DFT-PBE gives Mg6Zn5In (space group Imm2) a DOS within ~0.4 eV of EF of 0.335 states/eV per atom.